Simulation summary

## monoclinic HfO2, space group P21/c, doped with gadolinium (6.25% of cation sites) and containing 1.56% compensating oxygen vacancies, clamped to the polar phase's (001) plane at +1% biaxial strain, in its own lowest orientation, one quasi-random Hf30Gd2O63 cell
DFT-PBEsol results
remark: not checked against measurements
shortest edge of the pseudocubic cell: 5.086 Å
middle edge of the pseudocubic cell: 5.254 Å
longest edge of the pseudocubic cell: 5.299 Å

## Si(111):H with one H per top Si, etch step H2O2(g) → H2O (near the surface, with no covalent bond to it) + O (on its neighbour Si and the site's own Si), with the surface's Si-Si (the named bond) parted (the first reaction of H2O2 near the Si-Si back bond of (*Si)2SiF2; once the site has reacted with 1 HF), 1.15 nm² cell
r2SCAN+rVV10 results
remark: this method missed its lab check on barriers; another bond may react more easily
activation barrier (from the adsorbed state): 0.32 eV
transition-state energy (relative to the separated reactants): -0.01 eV
reverse barrier: 5.32 eV
overall barrier (largest rise from any state to a later one): 0.32 eV

## the reaction CH2OH* → CH2* + OH* on Ru(10-15)
harmonic transition-state theory on r2SCAN+rVV10//rev-vdW-DF2 results
remark: the same calculation in rev-vdW-DF2 missed its lab check on barriers
log10 of the forward rate constant in s⁻¹ (200 °C): 8.0
log10 of the forward rate constant in s⁻¹ (300 °C): 9.0
log10 of the forward rate constant in s⁻¹ (400 °C): 9.7
log10 of the backward rate constant in s⁻¹ (300 °C, per site at unit coverages): -2.5

## Ru monomer on Cu(100) with a quarter of the first-layer atoms replaced by Ga
transition-state theory on PBEsol with r2SCAN+rVV10's prefactor results
remark: not checked against measurements; the added element's arrangement is assumed
rate per path of hopping in the easiest direction (25 °C): 0.00027 s⁻¹
rate per path of hopping in the easiest direction (100 °C): 0.47 s⁻¹
rate per path of hopping in the easiest direction (250 °C): 2300 s⁻¹
rate per path of hopping in the easiest direction (400 °C): 260000 s⁻¹

## bare W(110), reaction C2H5O* + H2 → EtOH + H* at a full inhibitor layer of ethanol (bound by EtOH → C2H5O* + ½ H2; 6.7 per nm²), 1.48 nm² cell
r2SCAN+rVV10 results
remark: this method missed its lab check on layers' densities and losses; a barrierless path may exist; the saddle may be that of another motion
transition-state energy (relative to the separated reactants): 0.42 eV
largest barrier from a minimum on the path itself: 1.71 eV

## gas-phase reaction Rh(Me-amd)(CO) + SiH4 → RhH(Me-amd)(SiH3)(CO), Me-amd: N,N'-dimethylacetamidinate
r2SCAN-D4//ωB97X-D3(BJ) results
remark: the same calculation in ωB97M-V missed its lab check on transition metals' reaction enthalpies; the bond is only partly broken in the product
reaction enthalpy at 298 K: -179.7 kJ/mol

## antipolar o-HfO2 (Pbca) with Ti substituted at 18.8% of the cation sites, stress-free, one quasi-random Hf26Ti6O64 cell
DFT-PBEsol results
remark: not checked against measurements
shortest edge of the pseudocubic cell: 4.933 Å
middle edge of the pseudocubic cell: 5.001 Å
longest edge of the pseudocubic cell: 5.170 Å

## vacant O site in amorphous In–Zn oxide (In:Zn = 1:5), 150-atom sample no. 4, Fermi level at the conduction band minimum, against ½O2
DFT-HSE06 results
remark: a learned potential made the glass; not checked against measurements; the highest saddle's energy is only estimated
lowest formation energy plus long-range migration barrier (charge +2): 2.93 eV

## gas-phase reaction ZrCl3(OiPr) → ZrCl3(OH) + propene
transition-state theory on r2SCAN-D4//PBE0-D3(BJ) results
remark: not checked against measurements
log10 of the high-pressure rate constant in s⁻¹ (200 °C): -9.9
log10 of the high-pressure rate constant in s⁻¹ (300 °C): -5.8
log10 of the high-pressure rate constant in s⁻¹ (400 °C): -2.9

## splitting of a free SbOF3 molecule into neutral SbF3 and O fragments
r2SCAN-D4//ωB97X-D3(BJ) results
remark: not checked against measurements
bond dissociation energy at 0 K: 2.01 eV

## amorphous gallium-zinc oxide (1:2 Ga:Zn), Ga atom (neighbours O at 1.82, 1.84, 1.88 and 1.88 Å; nearest metal Ga at 2.83 Å; 4.14 Å from the defect) at an O vacancy (charge +1; the missing O was bonded to 1 Ga and 2 Zn; nearest metals Ga at 1.8 Å, Zn at 2.1 Å, Zn at 2.3 Å, Zn at 3.2 Å and Ga at 3.4 Å)
HSE06 on r2SCAN geometries results
remark: not checked against measurements; a learned potential made the glass; it may ionize in a larger cell; this method's Ga and In couplings were 30 to 70% too small in two measured radicals; the isotropic part lacks core polarization; this form is never the stable one in HSE06
isotropic ⁶⁹Ga hyperfine coupling: 92.0 MHz
principal ⁶⁹Ga hyperfine value (smallest in size): 89.0 MHz
principal ⁶⁹Ga hyperfine value (middle in size): 90.0 MHz
principal ⁶⁹Ga hyperfine value (largest in size): 97.0 MHz

## Mo(cht)(CO)2* on a-Si3N4 (4.3 NH2 and 4.3 NH per nm²), formed via Mo(cht)(CO)3 → Mo(cht)(CO)2* + CO, reaction Mo(cht)(CO)2* + H2 → MoH(CO)2(cht·H)*, 1.16 nm² cell
optB88-vdW//r2SCAN+rVV10 results
remark: not checked against measurements; its edge-sharing tetrahedra may be unusually reactive; one patch of a glass that a learned potential made; the slab has a lower form
reaction energy (from the separated reactants to the adsorbed products): 0.46 eV